Simulation summary

* MgMnSb2S4Br2 (C2/m): r²SCAN+rVV10 shifted to the HSE06 gap calculated onset energy in excess of the band gap Eg 0.22 eV, photon energy hν at the 10 per micron onset of direct absorption 3.06 eV, α_direct at λ = 589 nm 0.00 per μm, maximum theoretical PV efficiency for a 0.5-micrometer-thick absorber (direct absorption only) 10.5 %